DFT results

At the r²SCAN level, the (100) surface of ZrTaN3 [Pnma] shows an ionization energy of 5.67 eV. At the r²SCAN level, hafnium pyroarsenate(201) [C2] shows an ionization energy of 7.80 eV. According to r²SCAN, CaAlCrO<sub>4</sub>(010) [P-1] has an ionization energy of 4.13 eV. According to r2SCAN+rVV10, Be<sub>3</sub>TeSe<sub>2</sub>(100) [Imm2] has an ionization energy of 5.98 eV.